Simulation summary

* Ni2AuCuSn4 in P-3m1, (10-10) surface, 10.5 Å film: HSE06 computed electronic band gap 0.00 eV
* Cs₂TeCl₄Br₂ in I4/mmm, (100) slab, 15.1 Å thick film: HISS (remark: doubtful: it includes the strain energy of another functional's geometry) surface energy per unit area 0.07 J m⁻²
* ordered Sc₂Te₂.₂₅Se₀.₇₅ in Pm: PET-MAD-S 1.6 (machine-learned potential) Debye temperature (elastic) 224.5 K
* GaZn₂AgSe₄ in Pm, bromine on the selenium site (Br_Se) (next to 1 Ga and 3 Zn), 1 in every 16 substituted: r2SCAN lattice parameter a 6.734 Å, unit-cell parameter b 4.072 Å, cell parameter along the c axis 7.171 Å, doped-site bond distance d_avg, averaged over the 4 nearest neighbours 2.808 Å, volumetric strain based on volume per atom 2.491 %
* Nb₅Ba₂O₉ in P4/mmm, scandium on the barium site (Sc_Ba), 1 in every 4 substituted: MS-PBEl (remark: doubtful: it includes the strain energy of another functional's geometry) ΔE_sub 2.44 eV
* Ta2NbGa2 in P4/mbm, (100) surface, 13.7 Å film: PBEsol surface energy per unit area 2.89 J m⁻²
* AlMg₂NaSe₄ in I4̄2m, (100) slab, 15.7 Å thick film: HSE06 computed smallest valence-to-conduction band gap at the same k-point 2.559 eV
* Ta2BSe2, Te substituting for Se in a sheet, 1 in 14: rVV10 (remark: doubtful) electron work function 5.24 eV
* PdGeS₃, gold on the palladium site (Au_Pd) in a sheet, 1 in every 4 substituted: LDA (remark: doubtful) computed largest energy gap near the Fermi level 0.286 eV
* ordered Sc₂S₂.₅Se₀.₅ in C2/m: SevenNet-0 (machine-learned potential) bulk modulus K 42 GPa
* Ni₃Rh in Pm3̄m, (111) slab, 4.1 Å thick film: HSEsol (remark: doubtful: the run may have ended in a false, metastable or unconverged electronic or spin state) electron work function 4.77 eV
* InAl2P2As in P63mc, (10-10) surface, 6.9 Å film: PBEsol ionization potential (IP) 4.97 eV
* ZnAgSrSi₂ in I4̄m2, (100) slab, 8.5 Å thick film: HSE06 (remark: doubtful) electron work function 3.59 eV
* Au₂Ti in I4/mmm, zinc on the gold site (Zn_Au), 1 in every 18 substituted: PBEsol+DMFT largest persistent d-electron local moment in the paramagnet 0.473 μ_B, maximum instantaneous local moment of a d shell 1.713 μ_B
* Ta3W2Mo4 in P-3m1, Ti substituting for Ta (14-fold site), 1 in 12: r2SCAN lattice parameter a 4.512 Å, cell parameter along the c axis 8.311 Å, doped-site bond distance d_avg, averaged over the 14 nearest neighbours 2.950 Å, volumetric strain based on volume per atom -0.352 %
* BaAg2Ge2 in I4/mmm, Ga substituting for Ge, 10% Ga: HSEsol density of states within about 0.4 eV of the Fermi energy 0.311 states/eV per atom
* SrO2 in Immm, (100) surface, 14.7 Å film: optB88-vdW EA 1.59 eV
* GaSc₃O in Pmmm: WC density of states within about 0.4 eV of the Fermi energy 0.577 states/eV per atom
* SnGe14C in P3m1, neutral Ge vacancy (site 13 of 14), 48-atom cell: r2SCAN density of states within about 0.4 eV of the Fermi energy 0.197 states/eV per atom
* Ni₄Y₂GeAs₃ in P4̄m2: HSE06 density of states within about 0.4 eV of the Fermi energy 0.351 states/eV per atom
* Ir₃W in Pm3̄m: MACE-MPA-0 (machine-learned potential) enthalpy of formation -0.29 eV/atom
* Ca₂SrTeO₆ in R3̄, neutral strontium-on-calcium antisite defect (Sr_Ca), vs. pure elements, 40 atoms/cell: r2SCAN E_form 0.05 eV
* SnTi₃ in Pm3̄m: PBEsol density of states within about 0.4 eV of the Fermi energy 1.471 states/eV per atom
* Zn₆CoIr in Pmm2, neutral zinc vacancy (V_Zn) (site 1 of 4), 32-atom simulation cell: HSE06 density of states within about 0.4 eV of the Fermi energy 0.310 states/eV per atom
* pyrite-type PdSe₂, antimony on the palladium site (Sb_Pd), 1 in every 8 substituted: r2SCAN+SOC density of states within about 0.4 eV of the Fermi energy 0.535 states/eV per atom
* Nb₆Ta in I4/mmm: PBEsol density of states within about 0.2 eV of the Fermi energy 1.490 states/eV per atom, G_VRH 34.34 GPa, E_VRH 97.04 GPa, elastic tensor component C11 268.7 GPa, elastic tensor component C12 147.0 GPa, elastic tensor component C13 141.8 GPa
* FeCo2 in R3m: HSE06 density of states within about 0.4 eV of the Fermi energy 0.320 states/eV per atom, spin polarization near the Fermi level -39.94 %, maximum atom-resolved spin moment 3.257 μ_B
* Pb7S5Se2 in P-1, (010) surface, 8.5 Å film: SevenNet-l3i5 (machine-learned potential) surface energy per unit area 0.31 J m⁻²
* ordered TlAl₀.₅Ga₀.₅Se₂ in I4̄2m: HSE06 hole effective mass mh* harmonically averaged over directions 0.544 m_e
* AlInBP₃ in Imm2: TASK hole effective mass mh* harmonically averaged over directions 0.280 m_e
* AlPtO₄ in I4₁md: N12 density of states within about 0.4 eV of the Fermi energy 0.463 states/eV per atom
* RuSbAs in P2₁/c, (110) slab, 12.4 Å thick film: r2SCAN EA 4.68 eV